First-principles data

a single Co adatom on Ru(0001) with Ir in a quarter of its top layer | r²SCAN+rVV10 (remark: the added element's arrangement is assumed) | distance to the nearest Ru atom (at the easiest hop's saddle) 2.37 Å | height above the clean surface's outermost atom (at the easiest hop's saddle) 1.86 Å | Bader charge (at the easiest hop's saddle) 0.29 e | magnitude of its Hirshfeld spin moment (at the easiest hop's saddle) 2.22 μB